According to r²SCAN, U(BH4)3 [#226] has a minimum B–H interatomic distance of 1.23 Å and a minimum U–H interatomic distance of 2.38 Å.
According to r²SCAN, rubidium beryllium uranium sulfide (RbBeUS4) [#11] has a minimum Be–S interatomic distance of 2.08 Å, a minimum U–S interatomic distance of 2.57 Å and a minimum Rb–S interatomic distance of 3.26 Å.
According to r²SCAN, CaIn2 intermetallic [#194] has a shortest In–In distance of 2.93 Å and a minimum Ca–In interatomic distance of 3.23 Å.
According to r²SCAN, Y2Ni2Te [P-6m2] has a shortest Ni–Ni distance of 2.31 Å, a minimum Y–Ni interatomic distance of 2.95 Å and a minimum Y–Te interatomic distance of 3.16 Å.
According to r²SCAN, samarium manganese phosphide (Sm2Mn12P7) [#174] has a minimum Mn–P interatomic distance of 2.31 Å and a minimum Sm–P interatomic distance of 2.93 Å.
According to r2SCAN+rVV10, vanadium molybdenum telluride (VMoTe4) [#187] has a minimum V–Te interatomic distance of 2.70 Å and a minimum Mo–Te interatomic distance of 2.73 Å.
At the r2SCAN+U level, copper chromium fluoride (Cu3CrF8) [#5] shows a minimum Cr–F interatomic distance of 1.89 Å and a minimum Cu–F interatomic distance of 1.91 Å.
At the r2SCAN+rVV10 level, C13H10N2O6 [#2] shows a minimum C–H interatomic distance of 1.08 Å, a minimum C–O interatomic distance of 1.21 Å, a minimum O–N interatomic distance of 1.22 Å, a minimum C–N interatomic distance of 1.31 Å and a shortest C–C distance of 1.38 Å.
At the r2SCAN+rVV10 level, Cr2Se2BrCl [#25] shows a minimum Cr–Cl interatomic distance of 2.38 Å, a minimum Cr–Br interatomic distance of 2.50 Å and a minimum Cr–Se interatomic distance of 2.50 Å.
At the r2SCAN+rVV10 level, rubidium yttrium gallium chloride (Rb2YGaCl6) [#148] shows a minimum Y–Cl interatomic distance of 2.63 Å, a minimum Ga–Cl interatomic distance of 2.91 Å and a minimum Rb–Cl interatomic distance of 3.27 Å.
According to r²SCAN, HfMn11B [P1] has a minimum Mn–B interatomic distance of 2.18 Å, a shortest Mn–Mn distance of 2.36 Å and a minimum Hf–B interatomic distance of 2.64 Å.
According to r2SCAN+rVV10, La6SnBi5 [C2/m] has a minimum La–Sn interatomic distance of 3.29 Å and a minimum La–Bi interatomic distance of 3.30 Å.